| Crystal | Symmetry | System | Method | Remark | Result |
|---|---|---|---|---|---|
| Cs2Ni3Te4 | Fmmm | (110) surface, 11.4 Å thick film | r2SCAN | - | theoretical bandgap energy 0.00 eV |
| FeMnNi2 | P4/mmm | neutral Mn on the Fe site, supercell of 32 atoms | PBEsol | - | D(E) averaged from about 0.4 eV below to about 0.4 eV above E_F 1.013 states/eV per atom; spin polarisation of the electronic states near the Fermi level 5.22 %; total spin moment per cell 0.284 Bohr magnetons; largest local spin magnetic moment μ_spin 2.782 Bohr magnetons |
| AgIr2Mg6 | P-3m1 | - | PBEsol | - | elastic stiffness constant C33 158.9 GPa; elastic stiffness constant C44 23.85 GPa; polycrystalline Poisson's ratio ν (Hill average) 0.341; polycrystalline longitudinal elastic wave velocity v_l 4.257 km s⁻¹; polycrystalline transverse sound velocity 2.090 km s⁻¹; Debye temperature from elastic constants 272.6 K |
| Br6Ca2Hg | C2/m | isolated sheet, N = 4 layers | HSE12s+SOC | - | VBM depth below vacuum 7.91 eV |
| Ga3N2P | Cmc21 | (010) surface, 8.8 Å film | HISS | - | VBM depth below vacuum 6.28 eV |
| Hf2In3Zr | Cmmm | - | r²SCAN+SOC | - | volume per atom 21.5 A^3/atom |
| AgSbTe2 | P-3m1 | neutral Ag-on-Sb antisite (site 2 of 2), 36-atom cell | r2SCAN | - | D(E) averaged from about 0.4 eV below to about 0.4 eV above E_F 0.425 states/eV per atom |
| rocksalt yttrium monoselenide | - | - | PBEsol | - | D(E) averaged from about 0.2 eV below to about 0.2 eV above E_F 0.492 states/eV per atom; ⟨v_F⟩ 8.498 10⁵ m/s |
| TaNi6Cu5 | P2/m | neutral Cu-on-Ni antisite (next to 7 Cu, 4 Ni and 1 Ta), 24-atom cell, from the pure elements | r2SCAN | - | formation enthalpy 0.11 eV |
| CoNi | Pnma | (001) surface, 9.9 Å thick film | r²SCAN+rVV10 | - | magnetic moment 1.33 μ_B/atom |
| Al3Ge2PtY3 | P-62m | (10-10) surface, 18.0 Å thick film | r²SCAN+D3(BJ)+SOC | - | work function φ 2.90 eV |
| Mo3Sb2V3 | R32 | (10-10) surface, 4.1 Å thick film | r2SCAN | - | work function φ 4.06 eV |
| copper germanium telluride | Fdd2 | neutral Cu monovacancy (site 2 of 3), supercell of 24 atoms | r2SCAN | - | mean outward NN displacement Δr around the defect -0.114 Å; greatest distance moved by any host atom 0.132 Å |
| AuCl2K | P63/mmc | (11-20) surface, 5.0 Å thick film | PBEsol | - | electron affinity (EA) 2.74 eV |
| BaGa2In2 | I4/mmm | - | MS-B86bl | doubtful: it includes the strain energy of another functional's geometry | ΔE_f -0.45 eV per atom |
| Ba4O6Pt | R-3c | substitutional Fe impurity at the Pt site, 1 out of 4 | PBEsol | - | substitution energy E_sub -0.73 eV |